optB88-vdW gives SrTiN₂ in I4̄2d a bulk modulus of 100 GPa.
Experimentally, ZnSe0.5Te0.5 (alloy, F-43m) has a band gap of 2.3 eV. rVV10 predicts that ordered ZnSe₀.₅Te₀.₅ in R3m (remark: doubtful: the gap is so narrow that the bands may be crossed or inverted) has a calculated smallest direct gap of 0.136 eV.
DFT-HSE06 predicts that Sr₄OSe₃ in P4/mmm has a calculated band gap of 2.66 eV.
DFT-r2SCAN gives infinite-layer CaCuO₂ a density of states within about 0.2 eV of the Fermi level of 0.172 states/eV per atom, a mean Fermi velocity of 6.819 10⁵ m/s, a Drude plasma energy (mean over directions) of 4.354 eV, a Drude plasma energy (in the basal plane) of 5.317 eV, a Drude plasma energy (along c) of 0.584 eV and a resistivity times mean free path, ρλ (mean over directions) of 18.52 10⁻¹⁶ Ω m².